DFT results

Q: What does HISS+SOC give for a (100)-oriented HgK2SeTe surface (P21/m, No. 11) (15.9 Å film)?
A: The EA is 2.4 eV.

Task: estimate the MS-B86bl result for the (10-10) surface of Y3CuAl3Si2 (P-62m) (17.8 Å film).
Answer: average DOS within approximately ±0.2 eV of the Fermi level 0.409 states/eV per atom

Task: estimate the HSE06 result for Cu substituting for B in BMg3N3 (P63/mmc, No. 194) (1 in 6).
Answer: cell parameter a 3.542 Å, cell parameter along the c axis 16.21 Å, average of the 2 shortest interatomic distances from the doping site 1.729 Å and relative change in volume per atom 1.657 %

Q: What does r2SCAN give for a (0001)-oriented Ag6Al surface (R-3, No. 148) (9.3 Å film)?
A: The average DOS within approximately ±0.2 eV of the Fermi level is 0.296 states/eV per atom.

Q: What does PET-OMat-S (machine-learned potential) give for Sn substituting for Pt in PtIn2 (Fm-3m) (1 in 8)?
A: The substitutional energy is 1.9 eV.

Q: What does SevenNet-l3i5 (machine-learned potential) give for CoNi2Ru (R-3m, No. 166)?
A: The mean atomic volume is 12 Å^3/atom.

Task: estimate the PBEsol result for a (100)-oriented Hf2MoZn2 surface (Cmmm, No. 65) (5.4 Å film).
Answer: surface energy σ 1.9 J/m²

Task: estimate the HSE06 result for a (110)-oriented Cu2Pd3W surface (P4/mmm, No. 123) (5.9 Å film).
Answer: average DOS within approximately ±0.2 eV of the Fermi level 0.418 states/eV per atom

Task: estimate the HSE06 result for a nanosheet of Mn3Te8V (R-3m, No. 166) (2 layers).
Answer: workfunction 5.2 eV

Task: estimate the SCAN+rVV10 result for Pt substituting for Ag in Ag2AuCa4 (R-3m, No. 166) (1 in 8).
Answer: average DOS within approximately ±0.4 eV of the Fermi level 0.634 states/eV per atom

Q: What does r2SCAN give for Rb6BiAsS8 (P-43m)?
A: The mean atomic volume is 33 Å^3/atom.

Task: estimate the HSE06 result for La substituting for Ba in Ba2CuGa3Ge4 (P-4m2, No. 115) (10% La) (remark: doubtful).
Answer: average DOS within approximately ±0.4 eV of the Fermi level 0.222 states/eV per atom